Computed values

| Crystal | Symmetry | Case | Method | Remark | Result | experiment |
|---|---|---|---|---|---|---|
| ZnSiO3 | Imm2, No. 44 | +2.4% uniaxial strain along [100] | PBEsol | - | length of lattice vector a 2.817 Å; b 10.80 Å; cell length c 5.842 Å; calculated density 5.287 g cm⁻³; mean nearest-neighbour (NN) spacing 1.834 Å; min. Zn–1NN distance 1.990 Å | unstrained ZnSiO3 (amorphous): density = 3.86 g/cm³ (glass) |
| RuGa | Pnma | on the lattice of AuGa | r2SCAN+rVV10 | - | theoretical bandgap energy 0.00 eV | - |
| Sr2ZrRuO6 | C2/m, No. 12 | -1.5% uniaxial strain along [100] | PBEsol | - | electronic DOS in a window of about ±0.2 eV centered on the Fermi energy 0.258 states/eV per atom; near-E_F spin polarization -94.75 %; maximum atom-resolved spin moment 1.056 μ_B; ΔE vs. the undeformed cell 1.801 meV per atom; longitudinal stress in uniaxial tension (+) or compression (−) -2.916 GPa | - |
| LaGaO3 | Pm-3m, No. 221 | - | PBEsol | - | electron effective mass m* 0.56 m0 | - |
| CoIr3 | Pmmm | on the lattice of CoCu3 | PBEsol | - | mean nearest-neighbour (NN) spacing 2.437 Å; average Ir-site bond length (12 nearest neighbors) 2.511 Å | - |
| Fe2CoNi | P4/mmm, No. 123 | - | PBEsol | - | length of lattice vector a 2.875 Å; cell length c 5.313 Å; calculated density 8.672 g cm⁻³; mean nearest-neighbour (NN) spacing 2.427 Å | - |
| Ni2CuSn | F-43m, No. 216 | at 6 GPa | PBEsol+SOC | - | electronic DOS in a window of about ±0.2 eV centered on the Fermi energy 0.535 states/eV per atom; mean Fermi velocity ⟨v_F⟩ 6.322 10⁵ m/s | - |
| MnS | P6_3/mmc, No. 194 | on the lattice of MnSe | SCAN | doubtful: it relaxed to a cell whose proportions differ from the given one's by over 8% | net magnetization 2.50 μB per atom | - |
| alpha-Ti | P6_3/mmc, No. 194 | - | vdW-DF-C09 | - | electronic DOS in a window of about ±0.2 eV centered on the Fermi energy 1.042 states/eV per atom; mean Fermi velocity ⟨v_F⟩ 2.810 10⁵ m/s | - |
| Ge2TeSe | Pmc21 | +2.4% biaxial strain in the (001) plane | rVV10 | - | longest Ge–neighbour distance in the first coordination sphere 2.842 Å; strain component in the direction normal to (001) -1.675 % | - |
| HgZnSSe | P3m1, No. 156 | +0.5% biaxial strain in the (11-20) plane | vdW-DF-C09 | - | ΔE vs. the undeformed cell 0.285 meV per atom; mean biaxial stress (tension positive) 0.393 GPa | - |
| CuInSe2 | P-4m2, No. 115 | at 0.5 GPa | PET-MAD-S 1.6 (machine-learned potential) | - | lowest optical phonon frequency at Γ (imaginary shown as negative) 52.37 cm-1 | - |